Crystal  System  Theory  Remark  Result
dissociation of adsorbed HCOOH into adsorbed COOH and H on Mo(110) at an EtCp precoverage of 2.3 nm⁻²  A = 1.75 nm²  harmonic transition-state theory on RPBE//rev-vdW-DF2  the barrier may be far too high, as the path may not begin at the reactant's lowest pose  log10 k_fwd (s⁻¹) at 200 °C 7.3; log10 k_fwd (s⁻¹) at 300 °C 8.4; log10 k_fwd (s⁻¹) at 400 °C 9.1; log10(k_rev/s⁻¹) at 300 °C, per site at unit coverages 7.9
reconstructed adsorbate-free β-Si3N4(0001)  one impact of a neutral 5 eV H atom, incident at 90° to the surface plane, undeflected path 1.78 Å from N and 0.46 Å from Si, respectively 0.8 and 1.9 Å beneath the highest host atom, depth positive below that atom, target temperature 0 K  r²SCAN molecular dynamics  one trajectory, not a mean  nearest-neighbor distance d_NN of the projectile at 12.6 fs 1.81 Å; nearest-neighbor distance d_NN of the projectile at 14.8 fs 2.17 Å; nearest-neighbor distance d_NN of the projectile at 16.9 fs 1.89 Å; nearest-neighbor distance d_NN of the projectile at 19 fs 1.82 Å; nearest-neighbor distance d_NN of the projectile at 23.3 fs 2.29 Å; nearest-neighbor distance d_NN of the projectile at 25.4 fs 2.73 Å
a-ZrF4  reaction Zr(OCH3)3* + F* + CH3OH(g) → Zr(OCH3)4* + HF(g) at a top Zr atom (originally bonded to 6 F), cell area 1.39 nm²  rev-vdW-DF2//r²SCAN+rVV10  not checked against measurements; a state may be metastable; one site of one small amorphous model  reaction energy of ligand uptake 0.70 eV
conversion of adsorbed RuO(OH) and adsorbed hydrogen into adsorbed RuO and adsorbed H2O on Al/Ru-terminated RuAl(110)  -  harmonic transition-state theory on optB88-vdW//rev-vdW-DF2  the same calculation in rev-vdW-DF2 missed its lab check on barriers; the saddle is only one stage's, and another may be higher; DFT didn't follow the whole path  log10 of the site-normalized forward rate constant in s⁻¹ at unit coverages, 200 °C -5.0; log10 of the site-normalized forward rate constant in s⁻¹ at unit coverages, 300 °C -1.7; log10 of the site-normalized forward rate constant in s⁻¹ at unit coverages, 400 °C 0.7; log10(k_rev/s⁻¹) at 300 °C, per site at unit coverages 7.8